Simulation summary

Task: estimate the a learned potential, quasi-harmonic to first order, on a structure that the potential relaxed and DFT didn't result for monoclinic Mg₂Ge₃O₈ (C2/m).
Answer: mean linear thermal expansivity at 300 K calculated with a machine-learned force field (MLFF) 5.5 ppm/°C, average coefficient of linear thermal expansion between 300 and 1000 K from a machine-learned interatomic potential 7.2 ppm/°C, Grüneisen γ (300 K, ML potential) 0.95 and thermal pressure coefficient at 300 K from a machine-learning potential 2.65 MPa/K

Q: What does the RPA on the volume (on r2SCAN's orbitals) give for tetragonal LiY₂TlO (P4/mmm)?
A: The RPA equilibrium volume is 19.15 Å³/atom.